Simulation summary

| formula | case | method | remark | reaction energy (final less initial state) [eV] |
|---|---|---|---|---|
| regular homopolar Si-Si bond near the SiO2/Si(001) interface | 0.2 Å into the amorphous SiO2 from interface 2, total charge 0, reaction: Si-Si + H2 → Si-H + H-Si | r2SCAN+rVV10 | one path at one site in one model; not checked against measurements | 0.27 |
| Ga dangling bond with two As and one O back-bond near the Al2O3/Ga-terminated GaAs(001) interface | 0.8 Å into the GaAs from interface 1, the upper cation-terminated (001) face of GaAs against Al2O3, total charge 0, reaction: Ga-H + HF → Ga-F + H2 | r2SCAN+rVV10 | one path at one site in one model; the start is hardly a minimum; the products have a lower arrangement; not checked against measurements | -1.38 |
| regular Ga–O bond near the interface between amorphous In3GaZn2O8 and amorphous Al2O3 on top of it | 0.4 Å into the amorphous Al2O3 from interface 1, total charge 0, reaction: Ga-O + NH3 → Ga-NH2 + H-O | HSE06 | one path at one site in one model; the products have a lower arrangement; not checked against measurements | 1.56 |
| regular Zn–O bond near the interface between amorphous InGaZnO4 and amorphous HfO2 on top of it | 0.4 Å into the amorphous HfO2 from interface 1, total charge 0, reaction: among the atoms of Zn-O + HF, a step that breaks Ga-O, Ga-O, Zn-O, Zn-O, O-H, Hf-O and Hf-O and forms Zn-O, O-H and Hf-O | r2SCAN+rVV10 | one path at one site in one model; not checked against measurements | -0.15 |
| normal As-As bond close to the interface between Al2O3 and the As-terminated In0.5Ga0.5As(001) surface | 1.2 Å into the In0.5Ga0.5As from interface 1, the upper As-terminated (001) face of In0.5Ga0.5As against Al2O3, total charge 0, reaction: among the atoms of As-As + H2O, a step that breaks As-Al and O-H and forms As-H | RPBE | one path at one site in one model; not checked against measurements | -0.52 |
| silicon dangling bond back-bonded to three silicon atoms near the interface of HfSiO4 with Si(001) | 0.6 Å into the Si from interface 1, the upper (001) face of Si against HfSiO4, total charge 0, reaction: Si• + H2O → Si-OH + H | r2SCAN+rVV10 | one path at one site in one model; the released atom ends up bonded, not free; an end point may not be fully relaxed; the path dips below its start; the path dips below its end; the reactants have a lower arrangement; the products have a lower arrangement; not checked against measurements | 0.11 |
| a Ga dangling bond (backed by three N) near the interface of Si3N4 on GaN(1-100) | 0.7 Å into the GaN from interface 1, total charge 0, reaction: Ga• + H2 → Ga-H + H | HISS | one path at one site in one model; the end was held apart, and is no minimum; not checked against measurements | 1.07 |
| O vacancy near the interface of monoclinic HfO2 with its (001) face on amorphous SiO2 | 2.2 Å into the amorphous SiO2 from interface 1, total charge 0, reaction: among the atoms of Si-Si + a free H atom, a step that breaks Si-Si and Si-O and forms Si-H | HSE06 | one path at one site in one model; not checked against measurements | -1.19 |